* Ba9Ca3La4Fe8O30 [P1]: r²SCAN+U shifted to the HSE06 gap direct absorption onset at α = 1 μm⁻¹ 4.00 eV, calculated absorption threshold measured from the band-gap energy 0.22 eV, direct absorption onset at α = 10 μm⁻¹ 4.84 eV, absorption coefficient at 589 nm from direct transitions 0.00 per μm, ideal PCE at 0.5 μm absorber thickness (direct transitions only) 0.0 %
* Ba3Y2WO9 [P-3m1]: r²SCAN shifted to the HSE06 gap direct absorption onset at α = 1 μm⁻¹ 4.21 eV, calculated absorption threshold measured from the band-gap energy 0.33 eV, direct absorption onset at α = 10 μm⁻¹ 4.68 eV, absorption coefficient at 589 nm from direct transitions 0.00 per μm, ideal PCE at 0.5 μm absorber thickness (direct transitions only) 0.0 %